DFT results

compound	symmetry	system	functional	remark	result
orthorhombic silver(I) tricyanomethanide (AgC4N3)	No. 46	-	HLE16	doubtful	hole effective mass (harmonic mean over directions) 3.247 m₀
orthorhombic Ta3WMo2	No. 65	(100) facet, slab thickness = 9.2 Å	r2SCAN+SOC	-	work function φ 4.79 eV
Pt7ZnCu	P312	-	MS2	doubtful: it includes the strain energy of another functional's geometry	formation energy from the elements -0.19 eV/atom
orthorhombic Ag2AlF5	No. 71	-	HSE06	-	formation energy from the elements -2.45 eV/atom
CsMg2Zn2As3	P-4m2	neutral Cs interstitial, 32-atom cell, from the pure elements	r2SCAN+D3(BJ)	-	energy of formation 5.84 eV
rhombohedral Y8Bi3SbTe4	No. 166	selenium-on-tellurium substitution (site 1 of 2), 1-in-8 replacement	LDA	doubtful: it includes the strain energy of another functional's geometry	substitution energy -0.58 eV
tetragonal TiIr4Zn2Ga	No. 123	magnesium-on-titanium substitution, 1-in-4 replacement	vdW-DF2	-	average DOS within approximately ±0.4 eV of the Fermi level 0.332 states/eV per atom
tetragonal HfW3N2	No. 99	-	rMGGAC	-	average DOS within approximately ±0.4 eV of the Fermi level 0.290 states/eV per atom